DFT results

## CaTiO₃–CaZrO₃ perovskite superlattice with (111) orientation, period of 3 + 1 cation planes, relaxed to zero stress
HSE06 on r2SCAN+rVV10 geometries results
remark: not checked against measurements
formation energy relative to 0.75 perovskite CaTiO₃ + 0.25 perovskite CaZrO₃: 55.9 meV per formula unit